{"formula": "hexagonal AlTi2C", "sg": "P6_3/mmc", "case": "Y dopant on an Al site (Y_Al)", "xc": "r2SCAN", "Y Bader charge [e]": 0.74, "local magnetic moment on Y [μ_B]": 0, "Ω_rel [Å³]": 8.7, "minimum Y-Ti distance [angstrom]": 2.95, "minimum Y-Al distance [angstrom]": 3.14}
{"formula": "Y atom inserted into amorphous TiB2", "case": "starting positions at the largest voids, after relaxation, mean over sites", "xc": "r2SCAN", "remark": "a learned potential made the glass", "electrons lost by Y at the lowest-barrier hop's transition state (Bader analysis) [e]": 1.56, "volume assigned to yttrium by Bader partitioning at the transition state of the lowest-activation-energy hop [Å³]": 14.0, "Y magnetic moment at the saddle point of the easiest hop [μ_B]": 0, "shortest interatomic distance to Y at the saddle point of the minimum-barrier jump [angstrom]": 2.43}